DFT results

PBEsol gives CuFe2Nb3 (P4/mmm) a density of 8.835 g/cm³, a mean distance to the nearest neighbour of 2.635 Å, a lattice constant a of 3.058 Å, a lattice constant c of 9.123 Å and a mean distance from the Nb site to its first shell of neighbours of 2.784 Å.